First-principles data

When PdMgF$_6$ [R$\bar{3}$] is calculated with DFT (r2SCAN), the nearest neighbours (Pd–F) is 1.91 Å and the nearest neighbours (Mg–F) is 1.99 Å.
We ran DFT (r2SCAN) on GaAl3As4 [P-43m] and found that its nearest neighbours (Al–As) is 2.46 Å and its nearest neighbours (Ga–As) is 2.46 Å.